| Formula | Space group | System | Functional | Remark | Surface energy γ [J/m2] |
|---|---|---|---|---|---|
| trigonal Hf2Ni3CuAl2 | #156 | (11-20) surface plane, t_film = 4.1 Å | PET-OMat-S (machine-learned potential) | - | 1.9 |
| cubic Ti2NbIn | #225 | (110) surface plane, t_film = 11.6 Å | HSE06 | doubtful: it includes the strain energy of another functional's geometry | 1.9 |